With r²SCAN on r²SCAN+rVV10 geometries, we obtain for a Cl atom (bonded to Hf, and to 2 Hf of the surface) of intact adsorbed HfCl4 on clean (001)-oriented monoclinic HfO2 surface (θ = 0.95 nm⁻²) (remark: the surface is metastable, as it has a lower form; partly dissociated, with a bond stretched by over 18%; a bond of the surface opens) a ground-state Bader charge of Cl of -0.70 e, a Bader charge on Cl in the core-hole state, including the charge of the hole of 0.00 e and a Bader electrons gained by the adsorbate upon core-hole creation (overestimates the charge transfer) of 0.20.